BEEF-vdW on rev-vdW-DF2 geometries gives an ordered monolayer of the carboxylic acid C8H8O2 (R-COOH → RCOO* + H*, R = benzyl, H* on a surface anion) on clean rutile TiO2(110) slab (Γ = 5.23 molecules nm⁻², 2/cell) (remark: not checked against measurements; sensitive to the slab's thickness; not every molecule is bonded to the surface; protons moved, so the layer isn't quite the equation's product) a monolayer formation energy per molecule from the uncoated substrate and the vapor (negative values favorable) of -0.90 eV.